{"formula": "Ti17PbO18", "sg": "R3m", "xc": "optB88-vdW", "density of states within about 0.4 eV of the Fermi level [states/eV per atom]": 0.237}
{"formula": "orthorhombic V6NiPt3", "sg": "Amm2", "xc": "GGA-PBEsol", "formation energy [eV per atom]": -0.4}
{"formula": "tetragonal DyOs2Si2", "sg": "I4/mmm", "case": "Fe_Os center, 25% Fe", "xc": "HSE06", "density of states within about 0.4 eV of the Fermi level [states/eV per atom]": 0.340, "spin polarisation near the Fermi level [%]": 4.45, "net spin moment of the cell [μB]": 11.85, "largest spin moment on one atom [μB]": 5.039}
{"formula": "tetragonal Ti2TaGe2", "sg": "P4/mbm", "case": "V_Ti^× center, 30-atom cell", "xc": "r²SCAN", "mean outward shift of the defect site's first shell of neighbours [Å]": -0.115, "largest shift of a host atom [Å]": 0.227}
{"formula": "Sn2Ge2SSe7", "sg": "P1", "case": "Cl substituting for Se (site 6 of 7), 1 in 14", "xc": "rVV10", "density of states within about 0.4 eV of the Fermi level [states/eV per atom]": 0.295}
{"formula": "trigonal Ta2MoSi2C5", "sg": "P3m1", "case": "Ga_Si center (site 1 of 2), 1 in 8", "xc": "r2SCAN+SOC", "density of states within about 0.4 eV of the Fermi level [states/eV per atom]": 0.386}
{"formula": "tetragonal Fe2Al (110) surface", "sg": "I41/amd", "case": "7.6 Å film", "xc": "GGA-PBEsol", "work function [eV]": 4.3}
{"formula": "triclinic Ta9V3Nb2", "sg": "P1", "xc": "GGA-PBEsol", "density of states within about 0.4 eV of the Fermi level [states/eV per atom]": 1.407, "energy of mixing from Ta6Nb and V6Nb in the R-3 structure [meV/atom]": 30.20}